Calculated properties

formula; space group; case; functional; remark; result
Fe₅CoRh₂; I4/mmm; -; DFT (PBEsol); -; V/N 12.1 A^3/atom
CrPt₅; P4/mmm; biaxial ε∥ = -0.5%, (001) plane; vdW-DF2; doubtful; "energy difference ΔE with respect to the unstrained lattice 0.610 meV per atom; half-trace of the in-plane stress tensor (compression negative) -1.344 GPa"